DFT results

compound, system, method, remark, result
disordered RuO₂ adlayer on Ru(0001) with surface OH coverage of 3.8 per nm² (model of native RuOx on Ru), "tetrakis(dimethylamido)hafnium adsorbed on a full inhibitor layer of bis(dimethylamino)dimethylsilane (bound by SiMe2(NMe2)2 + H* → SiC4H12N* + C2H7N; 1.9 per nm²), less one molecule per cell,, surface cell area 1.57 nm², p = 10 Pa", transition-state theory on rev-vdW-DF2//r²SCAN+rVV10, not checked against measurements; its electronic state is in doubt; one patch of a glass that a learned potential made; with estimated vibrations, "log10(equilibrium coverage) of the molecularly adsorbed species at 250 °C, as a fraction of sites and with reactions neglected -3.1"
clean (0001) facet of Ru, "reaction CoCp2 → Co(C5H5)* + C5H5* (CoCp2 = bis(cyclopentadienyl)cobalt) at a full inhibitor layer of butanethiol (bound by BuSH → C4H9S* + ½ H2; 5.7 per nm²), surface cell area 1.57 nm², p = 10 Pa", transition-state theory on r²SCAN+rVV10, "not checked against measurements; from a constrained structure, not a true saddle; the final products' energy is unknown; the inhibitors move aside, over an unknown barrier; with estimated vibrations", "log10(net TOF / s⁻¹) at 150 °C, without competing reactions -51.1; log10(net TOF / s⁻¹) at 250 °C, without competing reactions -41.6; log10(net TOF / s⁻¹) at 350 °C, without competing reactions -35.1"
bare Mo(110), "reaction MoO2Cl2 → MoOCl2* + O* at a full inhibitor layer of hexanethiol (bound by HexSH → C6H13S* + ½ H2; 5.9 per nm²), less one molecule per cell,, 1.54 nm² cell, gas at 10 Pa", transition-state theory on optB88-vdW//r²SCAN+rVV10, "not checked against measurements; from a constrained structure, not a true saddle; the inhibitors move aside, over an unknown barrier; the reference layer relaxed to a lower form; the top may be a constrained point on the way into the layer; with estimated vibrations", log10 of the rate constant of the reverse reaction in s⁻¹ at 400 °C -11.4; log10 of the reactive sticking coefficient at 400 °C -3.0
amorphous Ta₂O₅ with 4.7 OH/nm², "dicarbonyl(methylcyclopentadienyl)(nitrosyl)molybdenum adsorbed, 1.27 nm² periodic slab model", r²SCAN+rVV10, one patch of a glass that a learned potential made; the slab has a lower form, Δμ per cell on adsorption (positive for positive end outward) -0.49 e Å; adsorption-energy ZPE correction 0.04 eV; entropy of adsorption in the harmonic approximation at 250 °C and 1 bar -211 J/(mol K)
"TiN(111), with a full layer of F in the places of the next N", "reaction MoOCl4 → MoCl4* + O* (in which further bonds part too), 0.93 nm² cell, gas at 10 Pa", transition-state theory on rev-vdW-DF2//r²SCAN+rVV10, this method missed its lab check on sticking probabilities; a structure isn't fully relaxed; its electronic state is in doubt; other bonds change too; the path was followed in a higher electronic state; the saddle may be that of another motion, log10 of the rate constant of the reverse reaction in s⁻¹ at 250 °C -3.6; log10 of the reactive sticking coefficient at 250 °C -5.0
"model native oxide of Mo: a-MoO₃, 4.1 OH nm⁻²", "reaction O-H* + MoO2Cl2 → O-MoO2Cl* + HCl at a full inhibitor layer of bis(dimethylamino)dimethylsilane (bound by SiMe2(NMe2)2 + H* → SiC4H12N* + C2H7N; 2.0 per nm²), less one molecule per cell,, 1.46 nm² periodic slab model", HSE06-D3(BJ)//r²SCAN+rVV10, not checked against measurements; one patch of a glass that a learned potential made, "ETS relative to the separated reactants -0.21 eV; ΔE‡ (from the adsorbed state) 0.62 eV; shift of the transition-state energy by the inhibitor, inhibited less uninhibited surface, each at its best site -0.47 eV; energy change of reaction from isolated reactants to adsorbed products -0.73 eV; ΔE_rxn (separated reactants → separated products) -0.44 eV"
OH-covered wurtzite CoO(0001) (5.7 bridging OH/nm²) as a model for the native oxide on Co, "reaction O-H* + Hf(NMe2)4 → O-Hf(NMe2)3* + HNMe2 (Hf(NMe2)4 = tetrakis(dimethylamido)hafnium) at a full inhibitor layer of 3-hexyne (bound by hexyne + H* → C6H11*; 2.8 per nm²), 1.40 nm² periodic slab model", optB88-vdW//r²SCAN+rVV10, "not checked against measurements; from a constrained structure, not a true saddle; this method nearly closes the oxide's gap", ETS relative to the separated reactants 3.28 eV; ΔE‡ (from the adsorbed state) 4.09 eV
"methylated a-SiO₂ representing SiOCH, with surface densities of 2.8 nm⁻² for Si-CH₃ and 1.4 nm⁻² for OH", "reaction O-[C3H9Si]* + Cu(hfac)2 → O-Cu(hfac)* + [C3H9Si]hfac (Cu(hfac)2 = bis(hexafluoroacetylacetonato)copper) at a full inhibitor layer of (dimethylamino)trimethylsilane (bound by SiMe3(NMe2) + H* → SiC3H9* + C2H7N; 0.7 per nm²), surface cell area 1.45 nm², p = 10 Pa", transition-state theory on rev-vdW-DF2//r²SCAN+rVV10, not checked against measurements; an unconfirmed saddle; crowded by its periodic images; one patch of a glass that a learned potential made; the slab may have a lower form; with estimated vibrations, base-10 logarithm of the unimolecular rate constant from the adsorbed state in s⁻¹ at 250 °C -6.7
"hydroxylated monoclinic ZrO2(-111), with 4.5 bridging OH per nm²", "reaction O-H* + Zr(NMe2)4 → O-Zr(NMe2)3* + HNMe2 (Zr(NMe2)4 = tetrakis(dimethylamido)zirconium) at a full inhibitor layer of butanethiol (bound by BuSH + OH* → C4H9S* + H2O; 3.0 per nm²), less one molecule per cell,, 1.33 nm² cell", HSE06-D3(BJ)//r²SCAN+rVV10, not checked against measurements; other bonds change too, energy change of reaction from isolated reactants to adsorbed products -1.56 eV; ΔE_rxn (separated reactants → separated products) -1.02 eV
clean (111) facet of Ir, "tetrakis(dimethylamido)hafnium adsorbed on a full inhibitor layer of (dimethylamino)trimethylsilane (bound by SiMe3(NMe2) → SiC5H14N* + ½ H2; 1.9 per nm²), 1.59 nm² periodic slab model", transition-state theory on optB88-vdW//r²SCAN+rVV10, not checked against measurements; with estimated vibrations, "Arrhenius desorption activation energy of the intact molecule at 250 °C 0.91 eV; 150 °C rate constant for desorption as the intact molecule, as log10(k/s⁻¹) 8.2; 250 °C rate constant for desorption as the intact molecule, as log10(k/s⁻¹) 10.3; 350 °C rate constant for desorption as the intact molecule, as log10(k/s⁻¹) 11.7"
amine-functionalized monoclinic HfO₂(001) bearing 3.8 bridging NH₂ and 3.8 bridging OH groups per square nanometer, "HfCl4 adsorbed on a full inhibitor layer of butanethiol (bound by BuSH + NH2* → C4H9S* + NH3; 3.8 per nm²), less one molecule per cell,, 1.06 nm² periodic slab model", transition-state theory on HSE06-D3(BJ)//r²SCAN+rVV10, not checked against measurements; the slab has a lower form; with estimated vibrations, "Arrhenius desorption activation energy of the intact molecule at 250 °C 2.44 eV; 150 °C rate constant for desorption as the intact molecule, as log10(k/s⁻¹) -11.2; 250 °C rate constant for desorption as the intact molecule, as log10(k/s⁻¹) -5.6; 350 °C rate constant for desorption as the intact molecule, as log10(k/s⁻¹) -1.9"
clean (0001) facet of Co, "bis(ethylcyclopentadienyl)ruthenium adsorbed on a full inhibitor layer of butylphosphonic acid (bound by BuPO3H2 → PC4H10O3* + ½ H2; 5.4 per nm²), surface cell area 1.47 nm², p = 10 Pa", transition-state theory on rev-vdW-DF2//r²SCAN+rVV10, not checked against measurements; with estimated vibrations, "log10(equilibrium coverage) of the molecularly adsorbed species at 250 °C, as a fraction of sites and with reactions neglected -11.0"
clean (111) facet of Cu, "triethylaluminium adsorbed on a full inhibitor layer of aniline (bound by aniline → C6H6N* + ½ H2; 5.4 per nm²), less one molecule per cell,, 1.48 nm² periodic slab model", r²SCAN+rVV10, -, d_min(Al_molecule–C_inhibitor) 2.58 Å; height of the precursor's Al relative to the undisturbed layer's topmost non-H atom 1.9 Å; net QTAIM (Bader) charge of the adsorbed species -0.01 e
bare W(110), "reaction [C6H6N]* + Hf(MeCp)2Me2 → Me* + [C6H6N]Hf(MeCp)2Me* (Hf(MeCp)2Me2 = dimethylbis(methylcyclopentadienyl)hafnium) at a full inhibitor layer of aniline (bound by aniline → C6H6N* + ½ H2; 2.7 per nm²), 1.48 nm² cell, gas at 10 Pa", transition-state theory on rev-vdW-DF2//r²SCAN+rVV10, "not checked against measurements; the product can fall back, so it assumes a further step that takes 1 s; with estimated vibrations", "log10(net TOF / s⁻¹) at 150 °C, without competing reactions -4.9; log10(net TOF / s⁻¹) at 250 °C, without competing reactions -6.9; log10(net TOF / s⁻¹) at 350 °C, without competing reactions -8.3"
clean (111) facet of Pt, "tricarbonyl(trimethylenemethane)ruthenium adsorbed on a full inhibitor layer of pyridine (bound by pyridine → C5H4N* + ½ H2; 4.2 per nm²), less one molecule per cell,, 1.67 nm² periodic slab model", transition-state theory on r²SCAN+rVV10, not checked against measurements; it binds more strongly between the inhibitors; with estimated vibrations, "Arrhenius desorption activation energy of the intact molecule at 250 °C 0.50 eV; log10 of the pre-exponential factor for molecular desorption in s⁻¹ at 250 °C 17.6; 150 °C rate constant for desorption as the intact molecule, as log10(k/s⁻¹) 11.6; 250 °C rate constant for desorption as the intact molecule, as log10(k/s⁻¹) 12.8"
a-TiO₂ (4.1 OH nm⁻²) bearing O-Ru(dmpd)* from O-H* + Ru(dmpd)2 → O-Ru(dmpd)* + Hdmpd, "reaction Ru(dmpd)* + H2 → RuH(dmpd)* + H* (with that H on an atom that held the fragment), surface cell area 1.46 nm², p = 10 Pa", transition-state theory on r²SCAN+rVV10, "not checked against measurements; one patch of a glass that a learned potential made; the precursor's own reaction is doubtful; the product can fall back, so it assumes a further step that takes 1 s", "log10(net TOF / s⁻¹) at 150 °C, without competing reactions -4.4; log10(net TOF / s⁻¹) at 250 °C, without competing reactions -5.6; log10(net TOF / s⁻¹) at 350 °C, without competing reactions -6.4; log10(net TOF / s⁻¹) at 450 °C, without competing reactions -7.0"